Simulation summary

formula; space group; case; theory; calculated band-gap energy [eV]
Pb2MgBr6; #164; -; HSE06@PBE; 3.7
CaZn4Cu; Cmmm; -0.75% biaxial strain in the (001) plane; DFT (PBEsol); 0.0